Simulation summary

With r²SCAN, we obtain for AsLaNNi2 in Cmcm a main component V_zz of the EFG tensor at N of 4.56 ×10²¹ V/m², a N-site field-gradient asymmetry parameter of 0.41, a magnitude of the N quadrupole coupling constant of 2.26 MHz and a frequency of the uppermost N NQR line of 1.92 MHz.

Calculations on Zr3GaCN in P-3m1 with r²SCAN yield a main component V_zz of the EFG tensor at Ga of -16.3 ×10²¹ V/m², a Ga-site field-gradient asymmetry parameter of 0.00, a magnitude of the Ga quadrupole coupling constant of 67.4 MHz, a frequency of the uppermost Ga NQR line of 33.7 MHz, a main component V_zz of the EFG tensor at C of 0.53 ×10²¹ V/m² and a C-site field-gradient asymmetry parameter of 0.00.

With r²SCAN, we obtain for Gd2Fe2I in P63/mmc a main component V_zz of the EFG tensor at I of 11.9 ×10²¹ V/m², an I-site field-gradient asymmetry parameter of 0.00, a magnitude of the I quadrupole coupling constant of 197 MHz and a frequency of the uppermost I NQR line of 59.2 MHz.

With r²SCAN, we obtain for LuF3 in Pm-3m a main component V_zz of the EFG tensor at Lu of 0.00 ×10²¹ V/m², a main component V_zz of the EFG tensor at F of 4.56 ×10²¹ V/m² and a F-site field-gradient asymmetry parameter of 0.00.

With r²SCAN, we obtain for Ba2CoGe4Ni4 in C2/m a main component V_zz of the EFG tensor at Ba of -7.39 ×10²¹ V/m², a Ba-site field-gradient asymmetry parameter of 0.32, a magnitude of the Ba quadrupole coupling constant of 42.2 MHz, a frequency of the uppermost Ba NQR line of 21.5 MHz, a main component V_zz of the EFG tensor at Co of 9.53 ×10²¹ V/m² and a Co-site field-gradient asymmetry parameter of 0.09.

With r2SCAN+rVV10, we obtain for AcS3Sb in P21/m a main component V_zz of the EFG tensor at Ac of -15.0 ×10²¹ V/m², an Ac-site field-gradient asymmetry parameter of 0.42, a main component V_zz of the EFG tensor at Sb of -27.4 ×10²¹ V/m², a Sb-site field-gradient asymmetry parameter of 0.07, a magnitude of the Sb quadrupole coupling constant of 359 MHz and a frequency of the uppermost Sb NQR line of 108 MHz.

With r2SCAN+U, we obtain for Cu2Mn2O7 in C2/c a main component V_zz of the EFG tensor at Cu of -15.2 ×10²¹ V/m², a Cu-site field-gradient asymmetry parameter of 0.42, a magnitude of the Cu quadrupole coupling constant of 81.0 MHz, a frequency of the uppermost Cu NQR line of 41.7 MHz, a main component V_zz of the EFG tensor at Mn of 2.30 ×10²¹ V/m² and a Mn-site field-gradient asymmetry parameter of 0.48.

Calculations on GeLaRhY in Amm2 with r²SCAN yield a main component V_zz of the EFG tensor at Rh of 17.6 ×10²¹ V/m², a Rh-site field-gradient asymmetry parameter of 0.85, a main component V_zz of the EFG tensor at Ge of -3.89 ×10²¹ V/m², a Ge-site field-gradient asymmetry parameter of 0.67, a magnitude of the Ge quadrupole coupling constant of 18.4 MHz and a frequency of the uppermost Ge NQR line of 2.96 MHz.

With r²SCAN, we obtain for SrAu3Ge in P4/nmm a main component V_zz of the EFG tensor at Sr of 1.30 ×10²¹ V/m², a Sr-site field-gradient asymmetry parameter of 0.00, a magnitude of the Sr quadrupole coupling constant of 9.59 MHz, a frequency of the uppermost Sr NQR line of 1.60 MHz, a main component V_zz of the EFG tensor at Ge of 3.37 ×10²¹ V/m² and a Ge-site field-gradient asymmetry parameter of 0.00.

Calculations on Ga2O7Si2 in P21/c with r²SCAN yield a main component V_zz of the EFG tensor at Ga of -7.88 ×10²¹ V/m², a Ga-site field-gradient asymmetry parameter of 0.34, a magnitude of the Ga quadrupole coupling constant of 32.6 MHz, a frequency of the uppermost Ga NQR line of 16.6 MHz, a main component V_zz of the EFG tensor at Si of -2.31 ×10²¹ V/m² and a Si-site field-gradient asymmetry parameter of 0.65.

Calculations on CaMg2F6 in C2/m with r²SCAN yield a main component V_zz of the EFG tensor at Ca of 3.67 ×10²¹ V/m², a Ca-site field-gradient asymmetry parameter of 0.28, a magnitude of the Ca quadrupole coupling constant of 3.62 MHz, a frequency of the uppermost Ca NQR line of 0.770 MHz, a main component V_zz of the EFG tensor at Mg of 0.60 ×10²¹ V/m² and a Mg-site field-gradient asymmetry parameter of 0.59.

Calculations on Hf5Ir6Zn in Immm with r²SCAN yield a main component V_zz of the EFG tensor at Zn of 0.86 ×10²¹ V/m², a Zn-site field-gradient asymmetry parameter of 0.06, a magnitude of the Zn quadrupole coupling constant of 2.55 MHz and a frequency of the uppermost Zn NQR line of 0.765 MHz.